First-principles data

[r²SCAN+rVV10] AlCuIn4Se8 (P-42m): Cu phonon band center = 113 cm-1, In phonon band center = 123 cm-1, Al phonon band center = 307 cm-1, Se phonon band center = 146 cm-1
[r²SCAN] BaTiTeO6 (P312): Ba phonon band center = 90 cm-1, Ti phonon band center = 315 cm-1, Te phonon band center = 246 cm-1, O phonon band center = 448 cm-1
[r²SCAN] BiO6VZn2 (P-1): Bi phonon band center = 106 cm-1, Zn phonon band center = 172 cm-1, V phonon band center = 416 cm-1, O phonon band center = 418 cm-1
[r²SCAN] Pd3Rb2S4 (Fddd): Rb phonon band center = 62 cm-1, Pd phonon band center = 149 cm-1, S phonon band center = 249 cm-1
[r²SCAN+U+rVV10] Br4MnRb2 (I4/mmm): Rb phonon band center = 61 cm-1, Mn phonon band center = 146 cm-1, Br phonon band center = 86 cm-1
[r²SCAN] Co2NiV (R-3m): V phonon band center = 225 cm-1, Co phonon band center = 227 cm-1, Ni phonon band center = 209 cm-1
[r²SCAN] BiMg2O6Zr (R3): DOS-weighted average phonon frequency ωav = 336 cm-1, Debye temperature θD from the average phonon frequency = 645 K, largest phonon band gap = 45 cm-1, E_ZPE = 62.5 meV per atom, cV(298 K) = 0.444 kJ/(kg K)
[r²SCAN] CrCuO6Te (P42nm): DOS-weighted average phonon frequency ωav = 386 cm-1, Debye temperature θD from the average phonon frequency = 741 K, largest phonon band gap = 31 cm-1, E_ZPE = 71.9 meV per atom, cV(298 K) = 0.490 kJ/(kg K)
[r²SCAN] β-C2CuRb: Rb phonon band center = 65 cm-1, Cu phonon band center = 165 cm-1, C phonon band center = 630 cm-1
[r²SCAN] rock-salt SrO (Fm-3m): Sr phonon band center = 145 cm-1, O phonon band center = 300 cm-1
[r²SCAN] Mn3Se6Ti (R3): Mn phonon band center = 159 cm-1, Ti phonon band center = 159 cm-1, Se phonon band center = 128 cm-1
[r²SCAN] orthorhombic copper germanium selenide: DOS-weighted average phonon frequency ωav = 148 cm-1, Debye temperature θD from the average phonon frequency = 284 K, largest phonon band gap = 19 cm-1, E_ZPE = 27.5 meV per atom, cV(298 K) = 0.326 kJ/(kg K) [experiment: Debye temperature = 168 K]
[r²SCAN+rVV10] boroethane (B2H6) (P21/c): B phonon band center = 565 cm-1, H phonon band center = 1375 cm-1
[r²SCAN] Li2O6SnTe (Pnn2): Li phonon band center = 332 cm-1, Sn phonon band center = 210 cm-1, Te phonon band center = 260 cm-1, O phonon band center = 467 cm-1
[r²SCAN] Ba2NbO6Tl (I4/m): Tl phonon band center = 125 cm-1, Ba phonon band center = 95 cm-1, Nb phonon band center = 249 cm-1, O phonon band center = 346 cm-1
[r²SCAN+U+rVV10] bismuth manganese oxynitrate (Bi3Mn4O12(NO3)) (P312): Bi phonon band center = 106 cm-1, Mn phonon band center = 347 cm-1, N phonon band center = 920 cm-1, O phonon band center = 453 cm-1
[r²SCAN+rVV10] Cu3STaTe3 (R3m): Cu phonon band center = 135 cm-1, Ta phonon band center = 151 cm-1, Te phonon band center = 124 cm-1, S phonon band center = 275 cm-1
[r²SCAN] alpha-RuP4 (P21/c): Ru phonon band center = 206 cm-1, P phonon band center = 357 cm-1
[r²SCAN+U] Ba4NdMn3O12 (R-3m): DOS-weighted average phonon frequency ωav = 292 cm-1, Debye temperature θD from the average phonon frequency = 560 K, largest phonon band gap = 124 cm-1, E_ZPE = 54.3 meV per atom, cV(298 K) = 0.389 kJ/(kg K)
[r²SCAN] GeLaRu (P4/nmm): La phonon band center = 97 cm-1, Ru phonon band center = 160 cm-1, Ge phonon band center = 177 cm-1
[r²SCAN] GeO6TeZn (P312): Zn phonon band center = 139 cm-1, Ge phonon band center = 284 cm-1, Te phonon band center = 262 cm-1, O phonon band center = 498 cm-1
[r²SCAN] rock-salt zirconium(IV) carbide (Fm-3m): Zr phonon band center = 217 cm-1, C phonon band center = 527 cm-1
[r²SCAN+rVV10] CdHgTe2 (P-4m2): Hg phonon band center = 58 cm-1, Cd phonon band center = 94 cm-1, Te phonon band center = 108 cm-1
[r²SCAN+rVV10] aluminum chloride oxide (AlOCl) (Pmmn): Al phonon band center = 392 cm-1, O phonon band center = 519 cm-1, Cl phonon band center = 217 cm-1
[r²SCAN+rVV10] Mg3CdTe4 (P-43m): Mg phonon band center = 228 cm-1, Cd phonon band center = 94 cm-1, Te phonon band center = 97 cm-1
[r²SCAN] B4Na3O12Y3 (P63mc): Na phonon band center = 181 cm-1, Y phonon band center = 196 cm-1, B phonon band center = 902 cm-1, O phonon band center = 471 cm-1
[r²SCAN+rVV10] GaIn7P8 (F-43m): In phonon band center = 123 cm-1, Ga phonon band center = 162 cm-1, P phonon band center = 296 cm-1
[r²SCAN+rVV10] rubidium tetrathiophosphate (Rb3PS4) (Pnma): Rb phonon band center = 74 cm-1, P phonon band center = 408 cm-1, S phonon band center = 220 cm-1
[r²SCAN] K2CdCr2O8·2H2O (P-1): K phonon band center = 126 cm-1, Cd phonon band center = 119 cm-1, Cr phonon band center = 444 cm-1, O phonon band center = 420 cm-1, H phonon band center = 1663 cm-1
[r²SCAN] CsH4N2O2P (P43212): Cs phonon band center = 62 cm-1, P phonon band center = 597 cm-1, O phonon band center = 463 cm-1, N phonon band center = 588 cm-1, H phonon band center = 1714 cm-1
[r²SCAN+rVV10] potassium metathiosilicate (K2SiS3) (C2/m): K phonon band center = 107 cm-1, Si phonon band center = 390 cm-1, S phonon band center = 224 cm-1
[r²SCAN+rVV10] P2Pd3S2Se6 (P-3m1): Pd phonon band center = 150 cm-1, P phonon band center = 385 cm-1, Se phonon band center = 162 cm-1, S phonon band center = 210 cm-1